Computed values

r2SCAN predicts that Bi2MnO8Pt [#65] has an elastic constant (C11) of 362 GPa, an elastic constant (C12) of 8.8 GPa, an elastic constant (C13) of 200 GPa, an elastic constant (C22) of 297 GPa, an elastic constant (C23) of 137 GPa and an elastic constant (C33) of 292 GPa.
r2SCAN+rVV10 predicts that C7H12Li2O11S [#2] has an elastic constant (C45) of 2.8 GPa, an elastic constant (C46) of -3.8 GPa and an elastic constant (C56) of -2.1 GPa.
r2SCAN predicts that Mo2O8Zr [#15] has an elastic constant (C44) of 49.5 GPa, an elastic constant (C55) of 48.5 GPa, an elastic constant (C66) of 71.3 GPa, an elastic constant (C15) of 6.8 GPa, an elastic constant (C25) of 19.3 GPa and an elastic constant (C35) of -2.8 GPa.
r2SCAN predicts that GaSrZn [#44] has an elastic constant (C44) of 30.3 GPa, an elastic constant (C55) of 43.9 GPa and an elastic constant (C66) of 27.4 GPa.
r2SCAN gives MgNY3 [#65] an elastic constant (C44) of 60.1 GPa, an elastic constant (C55) of 59.7 GPa and an elastic constant (C66) of 28.2 GPa.
r2SCAN gives Ca2NSn [#63] an elastic constant (C44) of 48.9 GPa, an elastic constant (C55) of 36.8 GPa and an elastic constant (C66) of 23.1 GPa.
r2SCAN gives AsCuPdS2 [#36] an elastic constant (C44) of 31.0 GPa, an elastic constant (C55) of 37.2 GPa and an elastic constant (C66) of 43.8 GPa.
r2SCAN predicts that Sc3AsS [Pnma] has an elastic constant (C11) of 133 GPa, an elastic constant (C12) of 61.6 GPa, an elastic constant (C13) of 50.3 GPa, an elastic constant (C22) of 170 GPa, an elastic constant (C23) of 58.0 GPa and an elastic constant (C33) of 159 GPa.